We ran PBE0-D3(BJ)/SMD//B3LYP-D4 on the aqueous cleavage of the Si-N bond of SiF3-NHSiH3 (a cluster model of silicon nitride) by water (helped by acetic acid) (3 further explicit waters, etchant at 1 mol/L, associative path) (remark: this method missed its lab check; no saddle was found, so a constrained structure stands in for it) and found that its ΔG‡(TS1) vs. separated reactants (Si–O formation, 25 °C) is 27.6 kJ mol⁻¹ and its ΔG‡ of TS4 (Si–N bond scission) measured from the separated reactants at 25 °C is -1.5 kJ mol⁻¹.
When butanal adsorbed on bare monoclinic WO3(001) (coverage 0.92 per nm², intact) is calculated with ωB97M-V//r2SCAN+rVV10, the adsorption energy E_ads (negative = exothermic) is -1.39 eV.
When the reaction CoO(tmeda)* → Co(tmeda)* + O* on Co(0001) (tmeda: tetramethylethylenediamine) is calculated with rev-vdW-DF2, the length of the breaking Co-O bond in the transition state is 2.29 Å, the magnitude of the TS imaginary frequency with the slab atoms held fixed is 17 cm^-1, the net charge on the adsorbate at the saddle point (Bader partitioning) is -0.36 e and the ΔZPE‡ (forward) is -0.01 eV.
We ran r2SCAN on Si2N2O/Si(001) interface with a nearby nitrogen vacancy (0.4 Å into the Si from interface 2, at a site bonded to 3 Si) (remark: one site in one model; the carrier is trapped on other atoms nearby; the same calculation in HSE06 missed its lab check) and found that its effective U for charge state +1 is 1.56 eV.
We ran binary-encounter-Bethe (BEB) theory on Hartree-Fock orbitals with an ωB97M-V threshold on gaseous Cr(PF3)2 (name: bis(trifluorophosphine)chromium) (remark: not checked against measurements; Hartree-Fock's electronic state may differ from DFT's) and found that its total ionisation cross section σ_ion for 8 eV electrons is 0.223 Å², its total ionisation cross section σ_ion for 10 eV electrons is 0.577 Å², its total ionisation cross section σ_ion for 12 eV electrons is 0.950 Å², its total ionisation cross section σ_ion for 15 eV electrons is 1.65 Å², its total ionisation cross section σ_ion for 20 eV electrons is 3.10 Å² and its total ionisation cross section σ_ion for 30 eV electrons is 7.00 Å².
We ran r2SCAN+rVV10 on 1,2,4-triazole adsorbed on hydroxylated α-Al2O3(0001), with 15.3 bridging OH per nm² (coverage 0.73 per nm², intact) and found that its slab deformation energy is 0.15 eV, its adsorbate distortion energy is 0.09 eV, its interaction energy between the deformed adsorbate and the deformed surface is -1.09 eV and its E_ads,nl (nonlocal dispersion part of the adsorption energy) is -0.20 eV.
We ran r2SCAN on Sn_{Si} in TiSi2 (titanium silicide) (Fddd) (with a the shortest axis and c the longest) (remark: not checked against measurements) and found that its ΔEf relative to the most stable Sn site (Ti-rich limit set by E_f = 0 for a native defect) is 0.00 eV, its ΔEf relative to the most stable Sn site (Si-rich limit set by E_f = 0 for a native defect) is 1.24 eV and its formation energy relative to the most stable Sn site, at the midpoint of the chemical potential range is 0.00 eV.
We ran r2SCAN on phosphorus on an osmium site at an I2-type (0001) stacking fault in Os (P63/mmc) and found that its Bader charge on P at the site closest to the fault plane is -0.24 e, its shortest interatomic distance from P at the site adjacent to the fault plane (closest site) is 2.551 Å, its phosphorus Bader net charge away from the fault (bulk-like site) is -0.21 e, its shortest bond length of P in the bulk-like region away from the fault is 2.562 Å and its relaxation volume far from the fault is -1.0 Å³.
When an O atom (bonded to 3 Ga at 1.83 to 1.93 Å; 5.3 Å into the β-Ga2O3 from the interface) in a stack of a-SiO2 on (010)-oriented β-Ga2O3 is calculated with PBEsol ΔSCF on HSE06 geometries (remark: atoms' shifts narrowly missed their lab check; one small model of the interface), the O 1s core-electron binding energy (CEBE) minus its mean inside the β-Ga2O3 is 0.08 eV, the initial-state part of the O 1s shift (relative to the mean line inside the β-Ga2O3) is -0.05 eV and the final-state (screening) part of the O 1s shift (relative to the mean line inside the β-Ga2O3) is 0.13 eV.
When CH3NHC* → CH2NHC* + H* on the Si-terminated CoSi2(111) surface is calculated with optB88-vdW//rev-vdW-DF2 (remark: the same calculation in rev-vdW-DF2 missed its lab check), the ETS − EIS, with the adsorbed reactant as initial state is 1.69 eV.
We ran PBE0-D3(BJ)//ωB97X-D3(BJ) on the protolysis reaction WCl5(g) + (CH3)2NNH2(g) → W(CH3N(CH3)NH)Cl4(g) + HCl(g) (remark: the same calculation in ωB97M-V missed its lab check on transition metals' reaction enthalpies; strong spin-orbit coupling is left out) and found that its enthalpy change from reactants to products at 298 K is -58.2 kJ mol⁻¹.
When an O vacancy (charge +1; the missing O was bonded to 1 In, 1 Ga and 2 Zn; nearest metals Ga at 1.7 Å, In at 2.4 Å, Zn at 2.4 Å, Zn at 2.9 Å and Zn at 3.4 Å) in InGaZnO4 quenched into the amorphous state at 270 K ps⁻¹ is calculated with LAK on r2SCAN geometries (remark: not checked against measurements; a learned potential made the glass; the structure isn't a minimum in HSE06; this form is never the stable one in HSE06), the second-moment width √M2 of the full In, Ga and H ESR hyperfine envelope is 66.0 mT, the standard deviation σ of the entire In, Ga and H hyperfine pattern in ESR after removing the nucleus with the largest contribution is 25.4 mT and the spin participation ratio (as a fraction of a cell of about 170 atoms) is 0.048.
We ran r2SCAN + Boltzmann transport on B20 RhSi (remark: this method missed its lab check) and found that its ρph(295 K) is 64.2 μΩ-cm, its ρph(373 K) is 78.5 μΩ-cm and its ρph(673 K) is 112 μΩ-cm.
When a C atom (in C13H17HfO; bonded to 3 H and O) of the adsorbed product of the step Si-H* + Hf(MeCp)2Me(OMe) → Si-Hf(MeCp)2(OMe)* + CH4 on H-terminated Si(100)-(2×1) (one H per dimer atom) (coverage 0.85 per nm²) is calculated with PBEsol ΔSCF on r2SCAN+rVV10 geometries (remark: its lab check passed, but had no case like this; the product may have lower forms), the C 1s core-level binding energy (CLBE, from the surface's pre-adsorption vacuum level, aligned to one measured peak) is 291.29 eV.
We ran r2SCAN+rVV10 on wurtzite GaN with 25% Sc on the cation sublattice (stress-free, one quasi-random Ga36Sc12N48 cell) and found that its effective number of nearest neighbors of Ga is 4.0, its d_mean(Ga), bond length is 1.955 Å, its effective number of nearest neighbors of Sc is 4.0, its d_mean(Sc), bond length is 2.075 Å, its effective number of nearest neighbors of N is 3.9 and its d_mean(N), bond length is 1.978 Å.
We ran r2SCAN on an extra In atom in amorphous silicon oxycarbide with 9% C and no H (Fermi level at mid-gap) (remark: not checked against measurements; the glass is a bond-switching model) and found that its lowest-energy charge state is 1 e.